DFT results

| Formula | Symmetry | Method | Mean density of states in a window of roughly ±0.2 eV centred on EF [states/eV per atom] | Mean Fermi velocity ⟨vF⟩ [10⁵ m/s] |
|---|---|---|---|---|
| TaS | I41md | r2SCAN+SOC | 0.466 | 5.209 |